First-principles data

Formula	Theory	q(Ti) (Hirshfeld, product) [e]	q(Si) (Hirshfeld, product) [e]
homogeneous gas reaction TiF4 + SiCl2 → Ti(SiCl2F)F3 (bond insertion)	ωB97X-D3(BJ)	0.66	0.30
gas-phase insertion TiCpCl3 + SiCl2 → Ti(SiCl3)CpCl2	ωB97X-D3(BJ)	0.27	0.20